Relaxed structures from a DFT study of a single Co adatom on two layers of pseudomorphic Ni on Ru(0001)

They can include metastable forms and reference structures, such as a clean host or a free molecule. Learned potentials proposed many of the starting structures, and made any amorphous part.

A clean slab (Ni32Ru48, net moment 25.6 μB), relaxed in r2SCAN+rVV10 with the first 32 atoms held:
80
Lattice="10.7864 0 0 5.3932 9.3413 0 0 0 24" pbc="T T F"
Ru 0 0 2
Ru 2.697 0 2
Ru 5.393 0 2
Ru 8.09 0 2
Ru 1.348 2.335 2
Ru 4.045 2.335 2
Ru 6.742 2.335 2
Ru 9.438 2.335 2
Ru 2.697 4.671 2
Ru 5.393 4.671 2
Ru 8.09 4.671 2
Ru 10.786 4.671 2
Ru 4.045 7.006 2
Ru 6.742 7.006 2
Ru 9.438 7.006 2
Ru 12.135 7.006 2
Ru 2.697 1.557 4.127
Ru 5.393 1.557 4.127
Ru 8.09 1.557 4.127
Ru 10.786 1.557 4.127
Ru 4.045 3.892 4.127
Ru 6.742 3.892 4.127
Ru 9.438 3.892 4.127
Ru 12.135 3.892 4.127
Ru 5.393 6.228 4.127
Ru 8.09 6.228 4.127
Ru 10.786 6.228 4.127
Ru 13.483 6.228 4.127
Ru 6.742 8.563 4.127
Ru 9.438 8.563 4.127
Ru 12.135 8.563 4.127
Ru 14.831 8.563 4.127
Ru 5.391 0.002 6.201
Ru 10.784 0.002 6.201
Ru 4.046 2.335 6.205
Ru 6.739 2.337 6.201
Ru 9.439 2.335 6.205
Ru 12.132 2.337 6.201
Ru 5.396 4.669 6.211
Ru 8.087 4.672 6.201
Ru 10.789 4.669 6.211
Ru 13.48 4.672 6.201
Ru 6.742 7.005 6.205
Ru 9.435 7.007 6.201
Ru 12.136 7.005 6.205
Ru 14.829 7.007 6.201
Ru 8.092 9.34 6.211
Ru 13.486 9.34 6.211
Ni 5.397 1.555 8.232
Ni 10.79 1.555 8.232
Ni 6.778 3.871 8.249
Ni 12.171 3.871 8.249
Ni 8.094 6.225 8.232
Ni 13.487 6.225 8.232
Ni 9.475 8.542 8.249
Ni 14.868 8.542 8.249
Ni 2.68 1.578 8.255
Ni 8.073 1.578 8.255
Ni 4.018 3.896 8.255
Ni 9.412 3.896 8.255
Ni 5.376 6.249 8.255
Ni 10.77 6.249 8.255
Ni 6.715 8.567 8.255
Ni 12.108 8.567 8.255
Ni 5.358 0.101 10.108
Ni 10.751 0.101 10.108
Ni 4.099 2.304 10.108
Ni 6.637 2.316 10.108
Ni 9.492 2.304 10.108
Ni 12.03 2.316 10.108
Ni 5.418 4.657 10.098
Ni 10.811 4.657 10.098
Ni 8.054 4.771 10.108
Ni 13.448 4.771 10.108
Ni 6.796 6.975 10.108
Ni 9.333 6.986 10.108
Ni 12.189 6.975 10.108
Ni 14.726 6.986 10.108
Ni 8.114 9.327 10.098
Ni 13.507 9.327 10.098

A clean slab (Ni32Ru48, net moment 18.2 μB), relaxed in PBEsol with the first 32 atoms held:
80
Lattice="10.7644 0 0 5.3822 9.3222 0 0 0 23.951" pbc="T T F"
Ru 0 0 1.996
Ru 2.691 0 1.996
Ru 5.382 0 1.996
Ru 8.073 0 1.996
Ru 1.346 2.331 1.996
Ru 4.037 2.331 1.996
Ru 6.728 2.331 1.996
Ru 9.419 2.331 1.996
Ru 2.691 4.661 1.996
Ru 5.382 4.661 1.996
Ru 8.073 4.661 1.996
Ru 10.764 4.661 1.996
Ru 4.037 6.992 1.996
Ru 6.728 6.992 1.996
Ru 9.419 6.992 1.996
Ru 12.11 6.992 1.996
Ru 2.691 1.554 4.118
Ru 5.382 1.554 4.118
Ru 8.073 1.554 4.118
Ru 10.764 1.554 4.118
Ru 4.037 3.884 4.118
Ru 6.728 3.884 4.118
Ru 9.419 3.884 4.118
Ru 12.11 3.884 4.118
Ru 5.382 6.215 4.118
Ru 8.073 6.215 4.118
Ru 10.764 6.215 4.118
Ru 13.456 6.215 4.118
Ru 6.728 8.546 4.118
Ru 9.419 8.546 4.118
Ru 12.11 8.546 4.118
Ru 14.801 8.546 4.118
Ru 0 0 6.194
Ru 2.691 0 6.194
Ru 5.382 0 6.194
Ru 8.073 0 6.194
Ru 1.346 2.331 6.194
Ru 4.037 2.331 6.194
Ru 6.728 2.331 6.194
Ru 9.419 2.331 6.194
Ru 2.691 4.661 6.194
Ru 5.382 4.661 6.194
Ru 8.073 4.661 6.194
Ru 10.764 4.661 6.194
Ru 4.037 6.992 6.194
Ru 6.728 6.992 6.194
Ru 9.419 6.992 6.194
Ru 12.11 6.992 6.194
Ni 2.691 1.554 8.207
Ni 5.382 1.554 8.207
Ni 8.073 1.554 8.207
Ni 10.764 1.554 8.207
Ni 4.037 3.884 8.207
Ni 6.728 3.884 8.207
Ni 9.419 3.884 8.207
Ni 12.11 3.884 8.207
Ni 5.382 6.215 8.207
Ni 8.073 6.215 8.207
Ni 10.764 6.215 8.207
Ni 13.456 6.215 8.207
Ni 6.728 8.546 8.207
Ni 9.419 8.546 8.207
Ni 12.11 8.546 8.207
Ni 14.801 8.546 8.207
Ni 0 0 10.051
Ni 2.691 0 10.051
Ni 5.382 0 10.051
Ni 8.073 0 10.051
Ni 1.346 2.331 10.051
Ni 4.037 2.331 10.051
Ni 6.728 2.331 10.051
Ni 9.419 2.331 10.051
Ni 2.691 4.661 10.051
Ni 5.382 4.661 10.051
Ni 8.073 4.661 10.051
Ni 10.764 4.661 10.051
Ni 4.037 6.992 10.051
Ni 6.728 6.992 10.051
Ni 9.419 6.992 10.051
Ni 12.11 6.992 10.051

A clean slab (Ni32Ru48, net moment 19.3 μB), relaxed in RPBE with the first 32 atoms held:
80
Lattice="10.9376 0 0 5.4688 9.4723 0 0 0 24.3365" pbc="T T F"
Ru 0 0 2.028
Ru 2.734 0 2.028
Ru 5.469 0 2.028
Ru 8.203 0 2.028
Ru 1.367 2.368 2.028
Ru 4.102 2.368 2.028
Ru 6.836 2.368 2.028
Ru 9.57 2.368 2.028
Ru 2.734 4.736 2.028
Ru 5.469 4.736 2.028
Ru 8.203 4.736 2.028
Ru 10.938 4.736 2.028
Ru 4.102 7.104 2.028
Ru 6.836 7.104 2.028
Ru 9.57 7.104 2.028
Ru 12.305 7.104 2.028
Ru 2.734 1.579 4.184
Ru 5.469 1.579 4.184
Ru 8.203 1.579 4.184
Ru 10.938 1.579 4.184
Ru 4.102 3.947 4.184
Ru 6.836 3.947 4.184
Ru 9.57 3.947 4.184
Ru 12.305 3.947 4.184
Ru 5.469 6.315 4.184
Ru 8.203 6.315 4.184
Ru 10.938 6.315 4.184
Ru 13.672 6.315 4.184
Ru 6.836 8.683 4.184
Ru 9.57 8.683 4.184
Ru 12.305 8.683 4.184
Ru 15.039 8.683 4.184
Ru 0 0 6.288
Ru 2.734 0 6.288
Ru 5.469 0 6.288
Ru 8.203 0 6.288
Ru 1.367 2.368 6.288
Ru 4.102 2.368 6.288
Ru 6.836 2.368 6.288
Ru 9.57 2.368 6.288
Ru 2.734 4.736 6.288
Ru 5.469 4.736 6.288
Ru 8.203 4.736 6.288
Ru 10.938 4.736 6.288
Ru 4.102 7.104 6.288
Ru 6.836 7.104 6.288
Ru 9.57 7.104 6.288
Ru 12.305 7.104 6.288
Ni 2.734 1.579 8.36
Ni 5.469 1.579 8.36
Ni 8.203 1.579 8.36
Ni 10.938 1.579 8.36
Ni 4.102 3.947 8.36
Ni 6.836 3.947 8.36
Ni 9.57 3.947 8.36
Ni 12.305 3.947 8.36
Ni 5.469 6.315 8.36
Ni 8.203 6.315 8.36
Ni 10.938 6.315 8.36
Ni 13.672 6.315 8.36
Ni 6.836 8.683 8.36
Ni 9.57 8.683 8.36
Ni 12.305 8.683 8.36
Ni 15.039 8.683 8.36
Ni 0 0 10.273
Ni 2.734 0 10.273
Ni 5.469 0 10.273
Ni 8.203 0 10.273
Ni 1.367 2.368 10.273
Ni 4.102 2.368 10.273
Ni 6.836 2.368 10.273
Ni 9.57 2.368 10.273
Ni 2.734 4.736 10.273
Ni 5.469 4.736 10.273
Ni 8.203 4.736 10.273
Ni 10.938 4.736 10.273
Ni 4.102 7.104 10.273
Ni 6.836 7.104 10.273
Ni 9.57 7.104 10.273
Ni 12.305 7.104 10.273
